DFT (PBEsol) gives the (110) surface plane of Ni3Sn2Sb (No. 63) (11.8 Å thin film) a surface energy σ of 1.38 J m⁻².

r²SCAN+rVV10 predicts that MgRuNiGa (F-43m) has a DOS within ~0.4 eV of EF of 0.396 states/eV per atom.

DFT (PBEsol) gives Co3Pd4Ni (No. 187) a DOS within ~0.4 eV of EF of 1.147 states/eV per atom, a degree of spin polarisation around EF of -65.38 %, a GH of 76.25 GPa, a Young's modulus E in the Hill approximation of 204.2 GPa, an elastic tensor component C11 of 329.3 GPa and an elastic tensor component C12 of 164.1 GPa.

HSEsol gives the (10-11) surface plane of Ru2Pt3 (No. 166) (4.7 Å thin film) (remark: doubtful: it includes the strain energy of another functional's geometry) a surface energy σ of 2.64 J m⁻².